First-principles data

Ti3Ru4Zn [R-3m] by DFT-r2SCAN => electronic DOS in a window of about ±0.2 eV centered on the Fermi energy 0.586 states/eV per atom
Cd4TeSe2S [Cm] by DFT-HSE06 => heat of formation -0.69 eV/atom
Zr2TiS6, neutral Zr vacancy in a sheet, 27-atom cell by MGGAC (remark: doubtful) => ionisation energy 7.10 eV
Y8InSn5 [I-4], neutral Y-on-Sn antisite (site 2 of 2), 28-atom cell, from the pure elements by SevenNet-l3i5 (machine-learned potential) => defect formation enthalpy ΔH_f 2.56 eV
Al5Ni2, (001) film, thickness ≈ 10 Å, Ti substituted for the outermost Al by DFT-HSE06 => workfunction 3.84 eV
ZnPdRh2Sc4 [R-3m], neutral rhodium on the palladium site (RhPd), 32-site supercell, all Δμ = 0 relative to the elemental phases by DFT-HSE06 (remark: doubtful: it includes the strain energy of another functional's geometry) => defect formation enthalpy ΔH_f -0.49 eV
ordered Rb0.8K0.2I [I4/mmm] by DFT-PBEsol => elastic constant C13 3.00 GPa, elastic constant C33 27.72 GPa, elastic constant C44 2.89 GPa, Poisson's ratio from the Hill-averaged bulk and shear moduli 0.292, longitudinal acoustic velocity (polycrystalline average) 2.278 km/s, transverse wave speed c_T in a polycrystalline solid 1.234 km/s
Rh4CuNi3Al4 [Amm2] by SevenNet-l3i5 (machine-learned potential) => Debye temperature from elastic constants 187.9 K
Pt2Ta [I4/mmm], (001) slab, 4.2 Å thick film by DFT-r2SCAN => electronic DOS in a window of about ±0.2 eV centered on the Fermi energy 1.104 states/eV per atom
Cu6AgNi [Pm], neutral vacancy on the silver sublattice (VAg), supercell of 32 atoms by DFT-r2SCAN => average outward breathing displacement of the defect's nearest neighbours -0.062 Å, maximum host-atom displacement 0.130 Å
Al2BAs3, (010) film, with a thickness of about 11 Å, orientation given in the ordered crystal's own axes by PBEsol+D3 => E_vac − E_CBM 4.11 eV
ordered W0.25Mo0.75SSe0.5Te0.5 [P3m1], neutral vacancy on the selenium sublattice (VSe) (site 2 of 2), supercell of 36 atoms by B1WC => calculated largest spacing between adjacent energy levels near the Fermi level 0.422 eV, calculated occupied-unoccupied gap 0.422 eV
InPt2Y [P21/m], (100) slab, 10.5 Å thick film by DFT-r2SCAN (remark: doubtful) => electronic DOS in a window of about ±0.2 eV centered on the Fermi energy 0.465 states/eV per atom
ZnCo3 [P-6m2], (11-20) slab, 5.0 Å thick film by r2SCAN+rVV10 => workfunction 4.51 eV
Al2InP3 [P3m1], zinc substituting for aluminum (ZnAl) (site 4 of 4), substituted fraction x = 1/16 by r2SCANh => calculated occupied-unoccupied gap 0.000 eV
La2MgCa [P4/mmm], tantalum substituting for calcium (TaCa), substituted fraction x = 1/8 by DFT (LDA) => electronic DOS in a window of about ±0.4 eV centered on the Fermi energy 1.339 states/eV per atom